Calculated properties

Within optB88-vdW//rev-vdW-DF2, the elementary step CH2C(CH)O* + * → CH2CO* + CH* on Ni(111) (remark: not checked against measurements) is found to have an energy change of the surface reaction, each species adsorbed on its own of -0.16 eV.
Within r²SCAN+rVV10//rev-vdW-DF2, the elementary step Ir(CO)4* + * → Ir(CO)3* + CO* on Ir(111) (remark: this method puts whole depositions too far uphill; a ligand is bound by another atom than usual) is found to have an energy change of the surface reaction, each species adsorbed on its own of -0.66 eV.
O–H bond scission in adsorbed OH on Rh(111) with an O precoverage of 7.9 × 10^14 cm⁻² (slab cell with a surface area of 1.01 nm²) was studied in r²SCAN+rVV10//rev-vdW-DF2 (remark: not checked against measurements; the layer rearranges into a higher form than its reference, and a lower one may exist; the search may have missed a lower arrangement of the layer; the slab's lower magnetic state isn't used), where its energy change of the surface reaction, each species adsorbed on its own equals 0.30 eV.
Within rev-vdW-DF2//r²SCAN+rVV10, the reaction SiMe3(NMe2) → C5H14NSi* + H* (by C-H scission; SiMe3(NMe2) = (dimethylamino)trimethylsilane) on Cu(111) (clean surface) (in-plane cell area 0.88 nm²) (remark: not checked against measurements) is found to have a ΔEr for forming the adsorbed products from the non-interacting reactants of -0.09 eV.
The reaction [C5H9O2]* + HfCl4 → Cl* + [C5H9O2]HfCl3* at a full inhibitor layer of pivalic acid (bound by tBuCOOH → C5H9O2* + ½ H2; 3.8 per nm²), less one molecule per cell, on Ru(0001) (clean surface) (in-plane cell area 1.57 nm²) was studied in r²SCAN+rVV10 (remark: not checked against measurements; other bonds change too), where its ΔEr for forming the adsorbed products from the non-interacting reactants equals -2.76 eV.
Within r²SCAN+rVV10, the reaction O-H* + Hf(NMe2)4 → O-Hf(NMe2)3* + HNMe2 (Hf(NMe2)4 = tetrakis(dimethylamido)hafnium) at a full inhibitor layer of butyl(dimethylamino)dimethylsilane (bound by SiMe2(nBu)(NMe2) + H* → SiC6H15* + C2H7N; 2.1 per nm²) on amorphous SiO2 with 4.1×10¹⁴ OH/cm² (in-plane cell area 1.45 nm²) (remark: not checked against measurements; one patch of a glass that a learned potential made; the slab has a lower form) is found to have a ΔEr for forming the adsorbed products from the non-interacting reactants of -1.10 eV and a reaction energy from the separated reactants to the separated products of -0.56 eV.
AlClF* → AlCl* + F* on the Al-terminated Al3Ti(110) surface was studied in optB88-vdW//rev-vdW-DF2 (remark: this method puts whole depositions too far uphill), where its energy change of the surface reaction, each species adsorbed on its own equals 0.51 eV.
Within rev-vdW-DF2, the surface reaction SiH2Cl_ads → SiHCl_ads + H_ads on single-crystal W(110) (remark: not checked against measurements) is found to have an energy change of the surface reaction, each species adsorbed on its own of -0.40 eV.
The reaction BuPO3H2 → O2P(OH)Bu* + H* (by O-H scission, on the surface's metal atoms; BuPO3H2 = butylphosphonic acid) on bare cubic TaN(100), distorted (in-plane cell area 1.54 nm²) was studied in optB88-vdW//r²SCAN+rVV10 (remark: not checked against measurements; a structure isn't fully relaxed; its electronic state is in doubt; the ideal slab's distortion is peculiar to this cell), where its ΔEr for forming the adsorbed products from the non-interacting reactants equals -4.37 eV.
Within rev-vdW-DF2, the dissociation step *Al(CH3)F2 → *AlF2 + *CH3 on the (110) facet of CoAl terminated by both Al and Co (remark: this method puts whole depositions too far uphill) is found to have an energy change of the surface reaction, each species adsorbed on its own of -0.30 eV.
Within ωB97M-V//r²SCAN+rVV10, the ligand transfer F* + Hhfac → hfac* + HF, which hands hfac to a top Y atom (originally bonded to 8 F) on YF3 (010) (1.66 nm² slab cell) (remark: not checked against measurements; the product has a lower form) is found to have a reaction energy from the separated reactants to the separated products of 0.08 eV and a reaction energy of the product desorption step of 0.70 eV.
the reaction CH3CH2CH2CH3* → CH3CH2CH2CH2* + H* on Al/Rh-terminated RhAl(110) was studied in r²SCAN+rVV10//rev-vdW-DF2 (remark: not checked against measurements), where its energy change of the surface reaction, each species adsorbed on its own equals 0.27 eV.
The reaction MoCl5 → MoCl4* + Cl* at a full inhibitor layer of ethanol (bound by EtOH + OH* → C2H5O* + H2O; 4.1 per nm²), less one molecule per cell, on amorphous TiO2 with 4.1×10¹⁴ OH/cm² (in-plane cell area 1.46 nm²) was studied in r²SCAN+rVV10 (remark: not checked against measurements; one patch of a glass that a learned potential made), where its ΔEr for forming the adsorbed products from the non-interacting reactants equals -2.08 eV.
the reaction MoCp(CO)2(NO)* → MoCp(CO)(NO)* + CO* on Mo(110) precovered with 11.4 O per nm² (slab cell with a surface area of 1.75 nm²) was studied in r²SCAN+rVV10//rev-vdW-DF2 (remark: this method puts whole depositions too far uphill; the layer rearranges into a higher form than its reference, and a lower one may exist; the layer has a lower arrangement that the search missed), where its energy change of the surface reaction, each species adsorbed on its own equals -0.91 eV.
Within rev-vdW-DF2//r²SCAN+rVV10, the reaction MoOF4 → MoOF3* + F* at a full inhibitor layer of butanethiol (bound by BuSH → C4H9S* + ½ H2; 5.6 per nm²), less one molecule per cell, on bare TiN(100) (1.78 nm² cell) (remark: not checked against measurements; the inhibitors move aside, over an unknown barrier; the reference layer relaxed to a lower form) is found to have a ΔEr for forming the adsorbed products from the non-interacting reactants of -1.65 eV.
the reaction SiCl2I2* → SiClI2* + Cl* on Si/Ti-terminated C54-TiSi2(131) (axes a < b < c) was studied in rev-vdW-DF2 (remark: not checked against measurements; an adsorbate has partly split), where its energy change of the surface reaction, each species adsorbed on its own equals -1.31 eV.